crystal, symmetry, system, method, remark, result
(0 0 1)-oriented orthorhombic Mo8TaTi3 surface, No. 71, t_film = 14.3 Å, DFT-r2SCAN, -, E_surf 3.8 J/m^2
orthorhombic NiBeMg5O8, No. 71, -, AK13, -, conduction-band effective mass 1.40 m0
monoclinic MoWSSe3, No. 10, "freestanding sheet, thickness 1 layer", r2SCAN+D3(BJ), doubtful, ionisation energy 5.4 eV
rhombohedral Pt2HfS6, No. 148, "Bi_{Hf}, 1/4 substitution", rVV10, "doubtful: the moment doesn't fit the electron count, so bands are partly filled on this k-mesh", total spin magnetic moment of the cell 0.750 μB; highest spin magnetic moment among all atomic sites 0.073 μB
monoclinic InBa2Te4, No. 11, -, DFT-r2SCAN, -, V/N 39 Å3/atom
monoclinic Sn4TiSe10, No. 12, "freestanding sheet, thickness 1 layer", HISS, doubtful: this k-mesh is coarse for a metal, electron affinity (EA) 5.5 eV
(0 1 0)-oriented monoclinic AgLaCaTe3 surface, No. 11, t_film = 4.3 Å, vdW-DF-cx, -, electron affinity (EA) 3.7 eV
rhombohedral FeBi2TiO6, No. 146, "V_{Bi}^× (site 1 of 2), 30-atom host supercell", DFT-r2SCAN, -, theoretical max. energy gap near EF 1.659 eV; theoretical occupied-unoccupied gap 1.659 eV